Calculated properties

| compound | method | valence band step from GeO2 to InBr [eV] | conduction band step from GeO2 to InBr [eV] |
|---|---|---|---|
| orthorhombic InBr(010)/tetragonal GeO2(100) interface | r2SCAN+rVV10 with HSE06 band edges | 3.77 | 1.33 |